DFT results

W2Nb [Cmcm], +2.4% biaxial strain in the (100) plane; r²SCAN; frequency of the lowest Γ-point optical mode (negative values denote imaginary frequencies) 121.3 1/cm
Ca₃NaZn₂ [P4mm, tetragonal]; r²SCAN; frequency of the lowest Γ-point optical mode (negative values denote imaginary frequencies) 49.59 1/cm
fluorite-type PtSn₂ [Fm-3m, cubic], (111) biaxial strain, ε∥ = +2%, ε⊥ = 0; PET-OMAD-S (machine-learned potential); frequency of the lowest Γ-point optical mode (negative values denote imaginary frequencies) 110.4 1/cm
At₂Cd [R-3m, rhombohedral], at 2 GPa; r2SCAN+D3(BJ); frequency of the lowest Γ-point optical mode (negative values denote imaginary frequencies) 44.37 1/cm
Bi4S3O4 [Amm2]; SevenNet-l3i5 (machine-learned potential); frequency of the lowest Γ-point optical mode (negative values denote imaginary frequencies) 32.99 1/cm
L12 Rh₃Ti, uniaxial [111] strain of +1.5%; PET-MAD-S 1.6 (machine-learned potential); frequency of the lowest Γ-point optical mode (negative values denote imaginary frequencies) 160.4 1/cm
SnSi3 [P3m1], -1% uniaxial strain along [0001]; GGA-PBEsol; frequency of the lowest Γ-point optical mode (negative values denote imaginary frequencies) 61.02 1/cm; isotropic average of the lattice thermal conductivity tensor at room temperature 42.03 W/mK; 300 K lattice thermal conductivity (LTC) transverse to the c axis 49.68 W/mK; c-axis component of the lattice thermal conductivity tensor at room temperature 26.75 W/mK; directionally averaged lattice thermal conductivity at room temperature without isotope scattering 46.87 W/mK
GaSiTi₄ [I422, tetragonal]; GGA-PBEsol; frequency of the lowest Γ-point optical mode (negative values denote imaginary frequencies) 106.7 1/cm